Computed values

With r2SCAN, we obtain for UCa₃N₄ (I4/mmm) a bulk elastic modulus of 125 GPa.
Calculations on B2 MgLa with PBE yield a bulk elastic modulus of 34 GPa.
With PBE, we obtain for CeNaSi₂N₄ (I4̄) a bulk elastic modulus of 138 GPa.
With r2SCAN, we obtain for Pt₂HgS₃ (P3̄m1) a bulk elastic modulus of 70 GPa.
With r2SCAN, we obtain for InIrSc (Pnma) (nonmagnetic calculation) a bulk elastic modulus of 114 GPa.
With PBE, we obtain for Cu₂BaO₂ (I4₁/amd) a bulk elastic modulus of 67 GPa.
With r2SCAN, we obtain for Na₂H₅B (Pmc2₁) a bulk elastic modulus of 15 GPa.
Calculations on BaSiAs₂ (I4̄2d) with r²SCAN+rVV10 yield a bulk elastic modulus of 51 GPa.
With PBE, we obtain for Y2RuIrGa2 (P21/m) a bulk elastic modulus of 115 GPa.
Calculations on NbTi₅Sb₂ (P4̄m2) with PBE yield a bulk elastic modulus of 127 GPa.
With r²SCAN+rVV10, we obtain for KNiIO6 (P312) a bulk elastic modulus of 67 GPa.
Calculations on WBeN₂ (R3m) with r2SCAN yield a bulk elastic modulus of 307 GPa.
With r2SCAN, we obtain for collapsed tetragonal calcium iron arsenide (nonmagnetic calculation) a bulk elastic modulus of 95 GPa.
Calculations on RuCrYB₆ (Imm2) (nonmagnetic calculation) with r2SCAN yield a bulk elastic modulus of 245 GPa.
Calculations on NaBC₅ (Pm) (nonmagnetic calculation) with r2SCAN yield a bulk elastic modulus of 122 GPa.
Calculations on Ag2PbSnI6 (R3) with r²SCAN+rVV10 yield a bulk elastic modulus of 18 GPa.